crystal & space group & functional & Debye temperature Θ$_{D}$ from the average sound velocity [K] \\
\hline
BiSb$_{3}$Te$_{6}$ & Pm, monoclinic & PET-OMat-S+D3(BJ) (machine-learned potential) & 158.3 \\